DFT results

NaSrSiTe3 in C2/m, (001) surface
functional: r2SCAN
remark: may be polar
surface energy: 0.58 J/m2

WTa3SnBi3O16 in P-1, (100) surface, slab: large
functional: learned potential, on a structure that it relaxed and DFT didn't
adsorption energy of OH by a learned potential, on a structure that it relaxed and DFT didn't: 1.31 eV